formula	symmetry	functional	result
PtAgRu3	R3m	DFT-PBE	density ρ 13.51 g cm⁻³; mean nearest-neighbour distance 2.663 Å; lattice parameter a 2.742 Å; c-axis lattice parameter 34.33 Å; average of the 12 shortest interatomic distances from the Ru site 2.745 Å
SnMo₃Se₂Te₆	Imm2, #44	rVV10	density ρ 6.947 g cm⁻³; mean nearest-neighbour distance 2.763 Å; lattice parameter a 3.455 Å; unit-cell parameter b 30.26 Å; c-axis lattice parameter 6.082 Å; average of the 6 shortest interatomic distances from the Sn site 3.044 Å
Cs2TaNbS6	Fm-3m	DFT-PBE	density ρ 5.058 g cm⁻³; mean nearest-neighbour distance 2.668 Å; lattice parameter a 9.869 Å; average of the 12 shortest interatomic distances from the Cs site 3.489 Å
Mg2YNbO6	Cc	DFT-PBE	density ρ 4.063 g cm⁻³; mean nearest-neighbour distance 1.975 Å; lattice parameter a 11.54 Å; unit-cell parameter b 8.098 Å; c-axis lattice parameter 6.137 Å; lattice parameter β (conventional cell) 111.6 degrees